Calculated properties

| Compound | Symmetry | Case | Method | Small-strain Young's modulus [GPa] |
|---|---|---|---|---|
| TaAl3 (tantalum trialuminide) | I4/mmm, no. 139 | D022 structure, [101] tensile loading, all other stress components relaxed to zero | r2SCAN meta-GGA | 278 |
| Nb (niobium) | Im-3m, no. 229 | under [111] uniaxial tensile stress | r2SCAN meta-GGA | 32 |
| CdSe (cadmium selenide) | F-43m, no. 216 | under [100] uniaxial tensile stress | r2SCAN meta-GGA | 24.4 |
| CoAl (cobalt aluminide) | Pm-3m, no. 221 | under [211] uniaxial tensile stress | r2SCAN meta-GGA | 355 |